Computed values

According to r2SCAN meta-GGA, Cu self-diffusion along the coincidence interface of Cu(111) with N-terminated TiN(111) (commensurate 4:3 interface supercell, rotated 30°, TiN strained -2.4%/-2.4%) (remark: this method missed its lab check; an idealized interface; may depend on the cell's width) has an E^f_SIA (Cu) of 2.93 eV.